compound, symmetry, system, functional, remark, result
SrMg6Zn4, P-6m2, "neutral Mg interstitial, 33-atom cell", GGA-PBEsol, -, DOS within ~0.4 eV of EF 0.367 states/eV per atom
Cs2LuAgCl6, Fm-3m, "neutral Ag-on-Cs antisite, 40-atom cell, from the pure elements", PBEsol+D3(BJ), doubtful: it includes the strain energy of another functional's geometry, defect formation energy 4.85 eV
Zn₁₃Al₂, R-3m, "neutral Zn vacancy (6-fold site), 30-atom cell", r²SCAN, -, average displacement of first-nearest-neighbor atoms away from the defect site -0.003 Å; maximum host-atom displacement 0.021 Å
Y₅AgCu₂, I4/mcm, -, r²SCAN, -, DOS within ~0.4 eV of EF 1.105 states/eV per atom
Ta₃W₅, P4/mmm, "(110) surface plane, 11.3 Å film", HSE, -, workfunction 4.88 eV
WTi2VO8, Cmmm, -, HSE, not the ground state, DOS within ~0.4 eV of EF 0.163 states/eV per atom; spin polarization ratio near the Fermi energy 85.00 %; maximum site-projected spin moment 1.768 Bohr magnetons
CoGa₄Al, I4/mcm, "neutral Ga vacancy, 24-atom cell", HSE, -, DOS within ~0.4 eV of EF 0.296 states/eV per atom
Mg₄Pd₂Ag₃, P-3m1, "Zn dopant on a Mg site (next to 7 Ag, 4 Mg and 3 Pd), 1 in 16", r²SCAN+SOC, -, DOS within ~0.4 eV of EF 0.331 states/eV per atom
Sr₂ScPt₄Zn₃, C222, "Cu dopant on a Zn site (5-fold site), 1 in 9", optB88-vdW, doubtful: it includes the strain energy of another functional's geometry, substitution energy E_sub 0.64 eV
HfNb₄MoN₆, R3, "O dopant on a N site (site 1 of 2), 1 in 24", HSE, doubtful: it includes the strain energy of another functional's geometry, substitution energy E_sub -0.95 eV
Mg3Ag4Al, R-3m, "neutral Mg-on-Al antisite, 32-atom cell", optPBE-vdW, -, DOS within ~0.4 eV of EF 0.274 states/eV per atom
La₂AsTe, R3m, "I dopant on a Te site, 1 in 13", r²SCAN+D4, -, substitution energy E_sub 0.33 eV
FrRb₂TaTe₄, I-42m, "(100) surface plane, 8.7 Å film", HSE, -, calculated direct band gap 2.109 eV
Ba₂TiSnO₆, Fm-3m, "neutral Ti antisite on the Sn site, 40-atom cell", B3LYP, -, calculated width of the largest electronic gap close to EF 4.703 eV; calculated occupied-unoccupied gap 4.703 eV
La₅Pb₃S, P6₃/mcm, "Sb dopant on a Pb site, 1 in 12", GGA-PBEsol, -, substitution energy E_sub -1.13 eV
Mn₃Co₅Ni₂, P4/mmm, "(110) surface plane, 5.2 Å film", PET-OMat-S (machine-learned potential), not the ground state, γ_surf 2.27 J/m²
Co2Ga3Sn, Fmm2, -, DFT-LDA, doubtful: it includes the strain energy of another functional's geometry, ΔEf -0.20 eV/atom
Hf₈C₄N₃, C2/m, "neutral N antisite on the C site (site 2 of 3), 30-atom cell, from the pure elements", r²SCAN, -, defect formation energy -1.59 eV
Mg4Y5Ag, P4/mmm, "neutral Mg vacancy (8-fold site), 40-atom cell", DFT-LDA, -, DOS within ~0.4 eV of EF 1.088 states/eV per atom
CsNiF₃, R3m, "neutral Cs vacancy (site 1 of 2), 30-atom cell", r²SCAN, -, maximum host-atom displacement 0.153 Å
Mg₃Y₃PdGa₂, P31m, -, r²SCAN, -, DOS within ~0.4 eV of EF 0.672 states/eV per atom
ordered Ba₀.₅Ca₀.₅, P4/nmm, -, vdW-DF3-opt2, -, DOS within ~0.2 eV of EF 1.247 states/eV per atom; ⟨vF⟩ 2.070 10⁵ m/s
β-KBH₄, -, "(100) surface plane, 11.6 Å film", PBEsol+D3(BJ), doubtful: it includes the strain energy of another functional's geometry, γ_surf 0.37 J/m²
K₂PbSn₂Se₄, C2/m, -, r²SCAN, doubtful, hole conductivity effective mass (directional harmonic mean) 0.318 mₑ
Pu2Rh2In, P4/mbm, "(100) surface, 7.4 Å film", GGA-PBEsol, -, workfunction 3.16 eV
RbSrSb, P4/nmm, "(101) surface plane, 9.3 Å film", vdW-DF2, -, EA 1.41 eV
HfGe₂, P3₂12, "Zr dopant on a Hf site, 1 in 9", PET-OMAD-S (machine-learned potential), -, substitution energy E_sub -0.30 eV
AuIn2, Fm-3m, -, HISS, -, DOS within ~0.4 eV of EF 0.284 states/eV per atom
TaNi8, I4/mmm, "Au substituting for Ni (next to 11 Ni and 1 Ta), 1 in 24", r²SCAN, -, DOS within ~0.4 eV of EF 0.918 states/eV per atom; spin polarization ratio near the Fermi energy -49.36 %; net μ_spin per cell 6.505 Bohr magnetons; maximum site-projected spin moment 0.459 Bohr magnetons
Y₂Pt₂Bi, P4/mbm, "(100) surface plane, 15.8 Å film", r²SCAN, -, γ_surf 1.21 J/m²
Ti3Al, P63/mmc, "Sr substituting for Ti, 1 in 18", MS-B86bl, doubtful: it includes the strain energy of another functional's geometry, substitution energy E_sub 3.72 eV
WC-type WN, -, -, GGA-PBEsol, -, single-crystal elastic constant C33 743.2 GPa; single-crystal elastic constant C44 119.0 GPa; isotropic Poisson ratio (VRH) 0.313; longitudinal sound velocity vl (polycrystalline) 6.267 km s⁻¹; polycrystalline shear wave velocity 3.272 km s⁻¹; θD^el 504.2 K